Computed values

## intermetallic Nb3Mo4 (R3m), neutral molybdenum vacancy defect (next to 7 Mo and 7 Nb), 28-atom simulation cell
GGA-PBEsol results
density of electronic states g(E) within roughly 0.4 eV on either side of the Fermi level: 0.774 states/eV per atom

## intermetallic La3NbBi5 (P63/mcm)
GGA-PBEsol results
density of electronic states g(E) within roughly 0.4 eV on either side of the Fermi level: 0.645 states/eV per atom

## intermetallic Sr2GaAl7 (P-4m2), substitutional tin impurity at the gallium site, 1 out of 4
BEEF-vdW results
density of electronic states g(E) within roughly 0.4 eV on either side of the Fermi level: 0.274 states/eV per atom

## SrPtAl2Si (I4mm), neutral Pt-on-Al antisite, 25-atom cell
GGA-PBEsol results
density of electronic states g(E) within roughly 0.4 eV on either side of the Fermi level: 0.358 states/eV per atom

## intermetallic MgScNi4 (F-43m), substitutional cobalt impurity at the nickel site, 1 out of 16
HSE06 results
density of electronic states g(E) within roughly 0.4 eV on either side of the Fermi level: 0.364 states/eV per atom
spin polarisation in the vicinity of the Fermi level: -16.39 %
total spin moment per cell: 5.243 μ_B
max. atomic spin moment m_s: 1.877 μ_B

## niobium molybdenum tin sulfide NbMoSn2S8 (Pmm2), neutral sulfur vacancy defect (next to 1 Nb and 2 Sn), 24-atom simulation cell
rev-vdW-DF2 results
density of electronic states g(E) within roughly 0.4 eV on either side of the Fermi level: 0.262 states/eV per atom

## intermetallic HfCrPt6 (P4/mmm)
HSE06 results
density of electronic states g(E) within roughly 0.4 eV on either side of the Fermi level: 0.518 states/eV per atom
spin polarisation in the vicinity of the Fermi level: 12.06 %
max. atomic spin moment m_s: 3.532 μ_B

## intermetallic FeCo3Ni3 (P63/m), neutral antisite iron on the nickel sublattice, 28-atom simulation cell
GGA-PBEsol results
density of electronic states g(E) within roughly 0.4 eV on either side of the Fermi level: 0.886 states/eV per atom
spin polarisation in the vicinity of the Fermi level: -43.29 %
total spin moment per cell: 38.71 μ_B
max. atomic spin moment m_s: 2.630 μ_B

## La2AsTe (R-3m), neutral arsenic vacancy defect, 28-atom simulation cell
rMS-RPBEl results
density of electronic states g(E) within roughly 0.4 eV on either side of the Fermi level: 0.483 states/eV per atom

## hafnium cobalt silicide Hf3CoSi3 (C2/m), substitutional germanium impurity at the silicon site (next to 3 Co, 5 Hf and 1 Si), 1 out of 18
HSE06 results
density of electronic states g(E) within roughly 0.4 eV on either side of the Fermi level: 0.350 states/eV per atom

## titanium chromium carbide TiCrC (P-62m), substitutional fluorine impurity at the carbon site (9-fold site), 1 out of 9
GGA-PBEsol results
density of electronic states g(E) within roughly 0.4 eV on either side of the Fermi level: 0.859 states/eV per atom
total spin moment per cell: 0.001 μ_B
max. atomic spin moment m_s: 0.000 μ_B

## intermetallic SrPdAg4 (P-6m2), substitutional zinc impurity at the palladium site, 1 out of 6
GGA-PBEsol results
remark: doubtful
density of electronic states g(E) within roughly 0.4 eV on either side of the Fermi level: 0.349 states/eV per atom

## intermetallic WRu2Ir (Cmcm)
HSE06 results
density of electronic states g(E) within roughly 0.4 eV on either side of the Fermi level: 0.396 states/eV per atom

## intermetallic RhNiZn2 (P4/mmm), neutral zinc vacancy defect, 32-atom simulation cell
GGA-PBEsol results
density of electronic states g(E) within roughly 0.4 eV on either side of the Fermi level: 0.674 states/eV per atom

## gray tin (Sn), copper substitutional, 1 out of 32
HSE06 results
density of electronic states g(E) within roughly 0.4 eV on either side of the Fermi level: 0.246 states/eV per atom

## Ti5In2Sb (I4/mmm), neutral Ti vacancy (next to 4 Sb and 8 Ti), 32-atom cell
HSE06 results
density of electronic states g(E) within roughly 0.4 eV on either side of the Fermi level: 0.662 states/eV per atom